## SiGe5 (I-4m2)
DFT-HSE06 results
computed width of the largest electronic gap close to EF: 1.004 eV
computed electronic gap between occupied and empty levels: 1.004 eV

## BiSb3Se6 (Cm), neutral Bi_Se center (site 6 of 6), 30-atom simulation cell
DFT (LDA) results
computed width of the largest electronic gap close to EF: 0.214 eV
computed electronic gap between occupied and empty levels: 0.000 eV

## Zn2CdS2Se (P3m1), neutral O_i center, 24-atom simulation cell
DFT-PBE results
computed width of the largest electronic gap close to EF: 0.840 eV
computed electronic gap between occupied and empty levels: 0.840 eV

## SnPbSTe (R3m), neutral V_S center, 28-atom simulation cell
PBE0 results
remark: doubtful
computed width of the largest electronic gap close to EF: 0.996 eV